formula  symmetry  case  method  remark  result  experiment
PbFCl-type SrFBr  -  (100) surface plane, 6.3 Å thick  PET-OMat-S (machine-learned potential)  -  surface energy 0.45 J/m2  -
hexagonal TaSi  P63/mmc  -  PBE  doubtful: it includes the strain energy of another functional's geometry  formation energy 0.28 eV/atom  -
tetragonal ordered Cd0.5Zn0.5Se  P-4m2  neutral Zn-on-Cd antisite defect (Zn_Cd), 32-atom supercell, referenced to the pure elements  PBEsol  -  formation energy -0.19 eV  -
cubic ordered CdTe0.75Se0.25  Pm-3m  -  PBEsol  -  formation energy -0.29 eV/atom  -
ordered Hf0.5Zr0.5STe  -  neutral Te vacancy (V_Te) (next to 1 Hf and 2 Zr) in a sheet, 36-atom supercell  PBE  -  height between the outermost atoms 3.452 Å; mean outward shift of the defect site's first shell of neighbours 0.341 Å; largest shift of a host atom 0.354 Å  -
orthorhombic TiTaSi2  Immm  -  PBE  -  lowest optical phonon at the zone centre (negative if imaginary) 47.39 cm⁻¹  -
Zr2PbSi  Pmn21  (100) surface, 6.0 Å film  PBE  -  surface energy 1.34 J/m2  -
rhombohedral ordered TiPtGe0.5Si0.5  R3m  (11-20) surface plane, 4.2 Å thick  r2SCAN  -  electron affinity 4.13 eV  -
monoclinic Ga2Se3  -  neutral Se vacancy (V_Se) (site 3 of 3), 30-atom supercell  PBEsol  -  theoretical widest gap near the Fermi level 1.300 eV; theoretical gap between filled and empty levels 1.300 eV  undoped Ga2Se3 (β, Cc): band gap = 1.98 eV (300 K, indirect, optical absorption)
cubic Cs2CuF6  Fm-3m  neutral N in an interstitial position (N_i), 36-atom supercell  PBEsol  -  spin polarisation near the Fermi level 5.59 %; net spin moment of the cell 2.276 μB; largest spin moment on one atom 0.799 μB  -
monoclinic CaCdCl4  C2/m  atomically thin sheet, 1 monolayer  HSE06@PBE  -  electron affinity 3.56 eV  -
monoclinic ordered In0.5Ga1.5AlAs2N  Cm  -  SevenNet-0 (machine-learned potential)  -  formation energy -0.25 eV/atom  -
hexagonal MgFeB4  P6/mmm  (11-20) surface plane, 7.5 Å thick  PBE  -  density of states within about 0.2 eV of the Fermi level 0.424 states/eV per atom; spin polarisation near the Fermi level 9.62 %; largest spin moment on one atom 2.110 μB  -
Na3VO4  I-42m  Sn substituting for V, 1 in 4  PBE  -  net spin moment of the cell 1 μB; largest spin moment on one atom 0.164 μB  -
tetragonal CsMn2P2  I4/mmm  (101) surface plane, 7.3 Å thick  LDA  -  work function 3.83 eV  -
TaIrSi2  Pmn21  (100) surface, 8.3 Å film  LDA  -  work function 4.95 eV  -
tetragonal CrNbO4  I-4m2  (100) surface plane, 7.7 Å thick  PBEsol  -  net magnetic moment 0.50 μB/atom  -
rhombohedral ordered Mg0.5Zn0.5O  R3m  (11-20) surface plane, 6.5 Å thick  HSE06@PBE  -  electron affinity 3.27 eV  -
Cu2ScGaO4  P-3m1  -  B3LYP  -  theoretical widest gap near the Fermi level 2.791 eV; theoretical gap between filled and empty levels 2.791 eV  -
hcp Re  P63/mmc  (11-20) surface, 6.9 Å film  PET-MAD-S 1.6 (machine-learned potential)  -  surface energy 3.63 J/m2  -
Pt2Mo-type VNi2  Immm  (010) surface, 5.3 Å film  PBEsol  -  net magnetic moment 0.33 μB/atom  -
orthorhombic ordered Hf0.5Ti0.5Si2  F222  -  SevenNet-l3i5 (machine-learned potential)  -  formation energy -0.54 eV/atom  -
cubic ordered Mg0.5Zn0.5Al2O4  F-43m  neutral O vacancy (V_O) (next to 3 Al and 1 Zn), 28-atom supercell  PBE+D4  -  theoretical widest gap near the Fermi level 2.696 eV; theoretical gap between filled and empty levels 2.696 eV  -
rhombohedral Rb2SeBr3Cl3  R-3m  -  PBE+D3(BJ)  -  formation energy -1.23 eV/atom  -
tetragonal Hf3N4  I41/amd  substitutional Bi impurity at the Hf site (Bi_Hf) (4-fold site), substituted fraction x = 1/12  PBE  doubtful  net spin moment of the cell 0.111 μB; largest spin moment on one atom 0.015 μB  -
TaN  P-62m  (10-10) surface, 12.1 Å film  PET-OMat-S (machine-learned potential)  -  surface energy 2.12 J/m2  -
In6Ga2Se3S5  -  sheet  HSE06  doubtful: it includes the strain energy of another functional's geometry  energy of mixing from In3GaSe4 and In3GaS4 as such sheets -2.283 meV/atom  -
Sb2Te3  -  atomically thin sheet  AM05  -  electron affinity 4.18 eV  -
monoclinic ordered Ta0.5Nb0.5C  C2/m  (100) surface plane, 11.1 Å thick  PBEsol  -  mean distance to the nearest neighbour 2.160 Å; distance between the film's outermost nuclei 9.020 Å; shortest distance between two atoms 2.081 Å  -
BP  -  neutral B vacancy (V_B) in a sheet, 32-atom supercell  PBE  doubtful  net spin moment of the cell 1 μB  -
Al3PAsSb  P3m1  (11-20) surface, 4.1 Å film  PBE  -  ionization energy 5.56 eV  -
trigonal K2PtSi2  P-3m1  (11-20) surface plane, 11.5 Å thick  revPBE  -  electron affinity 3.26 eV  -